DFT results

Formula  Space group  Theory  DOS at E_F with SOC [per eV per atom]
HfPd5Zn  P4/mmm  r²SCAN  0.35